formula  space group  case  theory  mean surface energy [J/m²]  mean tensile surface stress averaged over directions [N/m]
LaPdAuGe₂  No. 129  (001) face, Pd termination above 2 Ge and, on the other side, La termination above Ge  r²SCAN  1.37  0.5
BaNb₄O₆  No. 123  (100) face, Nb₃O₃ termination above BaNbO₃ and, on the other side, BaNbO₃ termination above Nb₃O₃  r²SCAN  1.42  2.7
Ca₆Zn₂O  No. 14  (001) face, 2 Ca termination above O and, on the other side, Ca termination above 2 Zn  r²SCAN  0.65  0.4
Ti2Cu  I4/mmm  (001) surface, ending in Cu over Ti and, on the other side, ending in Ti over Ti  r²SCAN  1.93  1.7